Simulation summary

According to B3LYP, ilmenite-type nickel(II) titanate (remark: of the electrons alone, at long wavelengths) has a refractive index of 2.30 and a Δn of 0.155.

According to HSEsol, LiMgVO4 in Cmcm (remark: of the electrons alone, at long wavelengths) has a refractive index of 1.82 and a Δn of 0.0264.

At the r²SCAN0 level, magnesium thiogallate in C2/c (remark: of the electrons alone, at long wavelengths) shows a refractive index of 2.19 and a Δn of 0.0715.

At the DFT (LDA) level, NaBa4Sb3O12 in Im-3m (remark: of the electrons alone, at long wavelengths) shows a refractive index of 2.09 and a Δn of 0.000.

According to HSEsol, orthorhombic yttrium orthoferrite in Pnma (remark: of the electrons alone, at long wavelengths) has a refractive index of 2.24 and a Δn of 0.0510. In experiments on it, the size of the birefringence is 0.034 (single crystal, n_a - n_b, light along c, wavelengths 1100-1800 nm; later compensator data somewhat smaller, polarization rotation spectrum).

According to DFT-HSE06, gadolinium aluminate perovskite in Pnma (geometry from r2SCAN plus rVV10 nonlocal correlation) (remark: on the structure from r²SCAN+rVV10, of the electrons alone, at long wavelengths) has a refractive index of 1.98 and a Δn of 0.0282.

At the HSE06+D3 level, wurtzite zinc sulphide in P6_3mc (remark: of the electrons alone, at long wavelengths) shows a refractive index of 2.26 and a Δn of 0.0215. Measurements on ZnS (sphalerite, F-43m) find a refractive index of 2.35 (at 589 nm). Measurements on ZnS (wurtzite, P63mc) find a size of the birefringence of 0.004 (single crystal, at 1400 nm).

According to r²SCAN+U with independent particles and HSE06's gap, at 589 nm, LiFePO4 in Pnma (on the r2SCAN+U structure) has a refractive index of 1.72 and a Δn of 0.0132. As measured, it has a refractive index of 1.7 (triphylite, at 589 nm, greatest principal value) and a size of the birefringence of 0.007 (triphylite, at 589 nm).

According to RPBE, tetragonal strontium tungstate (remark: of the electrons alone, at long wavelengths) has a refractive index of 1.81 and a Δn of 0.00477. Experimentally, SrWO4 (I41/a) has a refractive index of 1.8853 (scheelite, single crystal, at 589.3 nm, along c, minimum deviation prism).

At the DFT-HSE06 level, BiMg2VO6 in Pnma (remark: of the electrons alone, at long wavelengths) shows a refractive index of 1.88 and a Δn of 0.141.

According to revPBE+D3, AlSb in F-43m (remark: of the electrons alone, at long wavelengths) has a refractive index of 3.35 and a Δn of 0.000. Experimentally, it has a refractive index of 3.4 (zincblende, 300 K).

According to revPBE, barium gadolinium niobate double perovskite in I4/m (remark: of the electrons alone, at long wavelengths) has a refractive index of 2.22 and a Δn of 0.0210.

According to DFT-r2SCAN, fluorite cadmium fluoride (remark: of the electrons alone, at long wavelengths) has a refractive index of 1.63 and a Δn of 0.000. As measured, it has a refractive index of 1.56 (at 589 nm, 298 K).

According to PBE+D3, BaGa2Ge2O8 in P2_1/c (remark: of the electrons alone, at long wavelengths) has a refractive index of 1.76 and a Δn of 0.0282.

According to DFT-HSE06, scheelite-type barium tungstate (remark: of the electrons alone, at long wavelengths) has a refractive index of 1.77 and a Δn of 0.00303. When it is measured, the refractive index is 1.84 (tetragonal, at 1064 nm).

At the BLYP level, 6H-perovskite Ba3ZnSb2O9 (remark: of the electrons alone, at long wavelengths) shows a refractive index of 2.08 and a Δn of 0.0496.

According to PBEsol+U, iron(II) bromide in P-3m1 (remark: of the electrons alone, at long wavelengths, on the crystal relaxed again in that, with a U of 3.5 eV on Fe) has a refractive index of 2.03 and a Δn of 0.294.

At the PBEsol+U level, CdCl2-type nickel(II) chloride (remark: of the electrons alone, at long wavelengths, on the crystal relaxed again in that) shows a refractive index of 1.85 and a Δn of 0.286.

At the revPBE+D3 level, olivine-type beryllium aluminate (remark: of the electrons alone, at long wavelengths) shows a refractive index of 1.77 and a Δn of 0.00798. In experiments on it, the refractive index is 1.76 (chrysoberyl, cymophane) and the size of the birefringence is 0.009 (chrysoberyl, single crystal, natural gem).

According to DFT-PBEsol, BiSbTeSe2 in R3m (geometry from r2SCAN plus rVV10 nonlocal correlation) (remark: on the structure from r²SCAN+rVV10, of the electrons alone, at long wavelengths) has a refractive index of 5.06 and a Δn of 1.19.

At the r²SCAN0 level, barium azide in P2_1/m (remark: of the electrons alone, at long wavelengths) shows a refractive index of 1.68 and a Δn of 0.299.

According to B3LYP, β-gallium(III) oxide (remark: of the electrons alone, at long wavelengths) has a refractive index of 1.91 and a Δn of 0.0394. In the lab, it shows a refractive index of 1.88 (single crystal, at 980 nm, higher of two values).

At the r²SCAN+rVV10 with independent particles and r²SCAN+rVV10's gap level, Sr2CuO2Br2 in I4/mmm (geometry from r2SCAN plus rVV10 nonlocal correlation) (remark: at long wavelengths) shows a refractive index of 2.36 and a Δn of 0.500.

At the r²SCAN with independent particles and G0W0's gap, at long wavelengths level, aragonite calcium carbonate (using the r²SCAN-relaxed structure) shows a refractive index of 1.60 and a Δn of 0.151. When it is measured, the refractive index is 1.633 (aragonite, single crystal, at 589 nm, mean of principal indices) and the size of the birefringence is 0.155 (aragonite, at 589 nm).